At the PBEsol level, FeBi6O12 (space group R-3, #148) shows a volume per atom of 14.2 A^3/atom.